First-principles data

HSE06 run on PdBr2 [R-3m] finished: computed least direct gap = 1.93 eV
r²SCAN+rVV10 run on Nb4CsCl11 [Pmma] finished: density = 3.98 g/cm³, energy above competing phases = -14 meV/atom, cohesive energy = 4.39 eV/atom
r²SCAN+rVV10 run on AgTlS2 [Pna2_1] finished: bulk modulus = 57 GPa
r²SCAN+U run on Mn5Ni4F18 [P321] finished: computed band gap = 3.5 eV
PBE run on NiSi3P4 [Pmn2_1] finished: energy of formation = -0.3 eV per atom
r²SCAN run on Lu2In [P63/mmc] finished: shear modulus = 36 GPa, Young's modulus = 91 GPa
r²SCAN+U+rVV10 run on MnI2·2H2O [C2/m] finished: computed least direct gap = 3.67 eV
r²SCAN+rVV10 run on Tl3SbS3 [R3m] finished: density = 7.13 g/cm³, cohesive energy = 3.15 eV/atom